Simulation summary

hybrid DFT (HSE06) run on Al₄CoIr₅, (110) surface slab, ca. 8 Å thick, outermost cobalt exchanged for rhodium finished: density of states within about 0.2 eV of the Fermi level = 0.328 states/eV per atom, largest spin moment on one atom = 2.541 μB
hybrid DFT (HSE06) run on Ni₃PdCo₂(100) (space group C2/m), 8.2 Å thick layer finished: density of states within about 0.2 eV of the Fermi level = 0.228 states/eV per atom, spin polarisation near the Fermi level = -16.56 %, largest spin moment on one atom = 2.244 μB
HSE12s run on Ag₈Y₃, (001) surface slab, thickness ≈ 11 Å, indexed as {210} in the underlying cubic cell, Au substituted for the outermost Ag finished: density of states within about 0.2 eV of the Fermi level = 0.492 states/eV per atom
OFR2 run on GaCo₂Ir (space group F4̄3m) finished: density of states within about 0.2 eV of the Fermi level = 0.950 states/eV per atom, mean Fermi velocity = 2.264 10⁵ m/s, spin polarisation near the Fermi level = -64.14 %, largest spin moment on one atom = 1.784 μB
DFT (PBEsol) run on Cu₅Mg(100) (space group C2/m), 7.8 Å thick layer finished: density of states within about 0.2 eV of the Fermi level = 0.317 states/eV per atom
WC run on Al₃PdCa₃Ge₂(101̄0) (space group P6̄2m), 6.0 Å thick layer (remark: doubtful) finished: density of states within about 0.2 eV of the Fermi level = 1.041 states/eV per atom
r²SCAN+D3(BJ) run on Zn₄Cu₄Ca(101) (space group I4/m), 15.1 Å thick layer finished: density of states within about 0.2 eV of the Fermi level = 0.390 states/eV per atom
DFT (LDA) run on Sn₆Ir₄Zr(001) (space group I4̄2m), 14.4 Å thick layer finished: density of states within about 0.2 eV of the Fermi level = 0.500 states/eV per atom
hybrid DFT (HSE06) run on CuCo₆Ti₅(001) (space group Immm), 6.0 Å thick layer finished: density of states within about 0.2 eV of the Fermi level = 0.595 states/eV per atom
DFT (LDA) run on In₄Co₂Sc₅(100) (space group Pbam), 7.5 Å thick layer finished: density of states within about 0.2 eV of the Fermi level = 0.754 states/eV per atom
hybrid DFT (HSE06) run on RuRh, (10-11) film, about 9 Å thick ({20-21} on the underlying hexagonal axes), with Pt for the outermost Rh finished: density of states within about 0.2 eV of the Fermi level = 0.832 states/eV per atom
hybrid DFT (HSE06) run on Fe3Co (space group P4/nmm), (100) surface, 8.4 Å film finished: density of states within about 0.2 eV of the Fermi level = 0.277 states/eV per atom, spin polarisation near the Fermi level = -16.28 %, largest spin moment on one atom = 3.332 μB
hybrid DFT (HSE06) run on Ni₂BaGe(101̄0) (space group P6₃/mmc), 3.6 Å thick layer (remark: doubtful) finished: density of states within about 0.2 eV of the Fermi level = 0.707 states/eV per atom
DFT (PBEsol) run on MoMnGaC (space group P-3m1), (11-20) surface, 5.9 Å film finished: density of states within about 0.2 eV of the Fermi level = 0.691 states/eV per atom, spin polarisation near the Fermi level = -5.85 %, largest spin moment on one atom = 2.358 μB
DFT (LDA) run on AuF₂ (space group Cmce), isolated sheet, 2 monolayers (remark: doubtful: the k-mesh, or the interpolation on it, may be too coarse) finished: density of states within about 0.2 eV of the Fermi level = 0.394 states/eV per atom
DFT (r2SCAN) run on ordered Hf₀.₅Ti₀.₅N (space group Pmmn) finished: density of states within about 0.2 eV of the Fermi level = 0.344 states/eV per atom